[HSE06-D3(BJ)//r2SCAN+rVV10] (0001) surface of α-Al2O3, hydroxylated with 15.3 bridging OH per nm², reaction O-H* + O-Sn(OH)3* → (O)2Sn(OH)2* + H2O (condensation; following O-H* + SnCl4 → O-SnCl3* + HCl and then O-SnCl3* + H2O → O-SnCl2(OH)* + HCl and then O-SnCl2(OH)* + H2O → O-SnCl(OH)2* + HCl and then O-SnCl(OH)2* + H2O → O-Sn(OH)3* + HCl; the grafted Sn is bonded to one O and two OH of the surface), 1.37 nm² supercell (remark: not checked against measurements): energy of reaction including desorption of the gaseous product = 1.41 eV, reaction energy, separated-product limit, at the best site found = 1.03 eV, energy of reaction to the adsorbed products, without desorption = 0.41 eV, energy of desorption of the volatile reaction product = 1.00 eV
[r2SCAN+rVV10//rev-vdW-DF2] the reaction AlH(CH3)2* → Al(CH3)2* + H* on Al-terminated RuAl(100) precovered with 11.2 CO per nm², 1.07 nm² cell (remark: this method puts whole depositions too far uphill; an adsorbed state may be short-lived; the layer rearranges into a higher form than its reference, and a lower one may exist): surface reaction energy ΔE, each adsorbate in its own cell = -0.01 eV
[optB88-vdW//rev-vdW-DF2] splitting of surface-bound CH3CH2CH2C into surface-bound CH3CH2CHC and one hydrogen adatom on the molybdenum/silicon-terminated (110) face of tetragonal MoSi2 (remark: not checked against measurements): surface reaction energy ΔE, each adsorbate in its own cell = 0.41 eV
[r2SCAN on r2SCAN+rVV10 geometries] a-BN with sp² hybridization, reaction B-N + HCl → B-Cl + H-N of one molecule with one B-N bond, at a typical 1.47 Å bond making B–N–B angles of 110° and 122°, target B bonded to 3 N, leaving N to 3 B (remark: the same calculation in r2SCAN+rVV10 missed its lab check on reaction energies; the glass is a bond-switching model; the molecule splits at another bond first): E(product) − E(empty glass) − E(free molecule) = 0.22 eV
[r2SCAN+rVV10//rev-vdW-DF2] SiH3Cl(ads) → SiH3(ads) + Cl(ads) over Cp-precovered (1.9 per nm²) Ni/Si-terminated NiSi(111), surface cell area 1.54 nm² (remark: not checked against measurements; an adsorbed state may be short-lived): surface reaction energy ΔE, each adsorbate in its own cell = -1.40 eV
[r2SCAN+rVV10//rev-vdW-DF2] reaction Ir(hfac)(CO)* → Ir(hfac)* + CO* on Ir(100), hfac: hexafluoroacetylacetonate (remark: this method puts whole depositions too far uphill; a bond is so stretched that an adsorbate may be little more than its pieces): surface reaction energy ΔE, each adsorbate in its own cell = -0.07 eV
[rev-vdW-DF2//r2SCAN+rVV10] hydrogen-passivated Si0.5Ge0.5(100)-2×1 surface with a single H bonded to every dimer atom, etch step (*Si)GeH3 + H(g) → *Si• + GeH4(g) (H• breaking the last Ge-Si back bond, from the Ge side; once the site has reacted with 2 H2), r(Ge–H) 1.53, 1.53 and 1.54 Å, r(Ge–Si) 2.40 Å in the initial state, scission of the 2.40 Å bond, 1.22 nm² cell (remark: not checked against measurements; may include the relief of strain in an etched pit; one random arrangement of the alloy): energy of reaction for infinitely separated reactants and products = -1.48 eV, energy of the adsorbed products relative to the separated reactants = -1.74 eV, E_des of the gaseous product = 0.26 eV
[RPBE//rev-vdW-DF2] the reaction CHC(O)CHC(O)O* → CC(O)CHC(O)O* + H* on Rh(100) (remark: not checked against measurements): surface reaction energy ΔE, each adsorbate in its own cell = -0.20 eV
[r2SCAN on r2SCAN+rVV10 geometries] amorphous ZrSiO4, reaction Zr-O + NH3 → Zr-NH2 + H-O of one molecule with one Zr-O bond, at one 1.98 Å bond picked for a low transition state, with the attacked Zr bonded to 6 O, and the leaving O to 2 Zr at an angle of 103° to the bond (remark: the same calculation in r2SCAN+rVV10 missed its lab check on reaction energies; a learned potential made the glass; other bonds change too; the search is unsure in glasses with a metal; the attacked bond doesn't fully break): E(product) − E(empty glass) − E(free molecule) = -0.14 eV
[RPBE//rev-vdW-DF2] CH2CH(CH2)O(a) → CH2CH(CH)O(a) + H(a) on the Pt(111) facet (remark: not checked against measurements): surface reaction energy ΔE, each adsorbate in its own cell = 0.68 eV
[r2SCAN+rVV10//rev-vdW-DF2] the reaction Al(dmap)Cl2* → Al(dmap)Cl* + Cl* on Al-terminated NiAl(100), dmap: 1-dimethylamino-2-propoxide (remark: this method puts whole depositions too far uphill): surface reaction energy ΔE, each adsorbate in its own cell = -0.11 eV
[optB88-vdW//rev-vdW-DF2] CH3CH2I* → CH2CH2I* + H* on acac-precovered Ru(0001) (2.5 acac/nm²), 1.59 nm² cell, acac: acetylacetonate (remark: not checked against measurements; an adsorbed state may be short-lived): surface reaction energy ΔE, each adsorbate in its own cell = 0.89 eV